Computed values

Compound & System & Method & Remark & Shortest bond from adsorbate C to surface W [Å] \\
\hline
hexafluorobutadiene adsorbed on bare W(110) & coverage 0.88 per nm², intact & rev-vdW-DF2 & at best metastable, as a reacted form is lower in r2SCAN+rVV10 & 2.19 \\